| compound | case | method | remark | W 4f7/2 core-level binding energy (CLBE, Fermi-level reference, aligned to one measured peak) [eV] | W 4f7/2 relative binding energy (substrate line set to zero) [eV] |
|---|---|---|---|---|---|
| bare W(110) | surface W atom (bonded to 10 W, and to O and Cu of the adsorbate; level with the adsorbate-free surface's top heavy atom) beside the adsorbed product of the step Cu(acac)2 → Cu(acac)* + acac*, coverage 0.88 per nm² | RPBE ΔSCF on r2SCAN+rVV10 geometries | its lab check passed, but had no case like this; the product may have lower forms | 31.34 | -0.05 |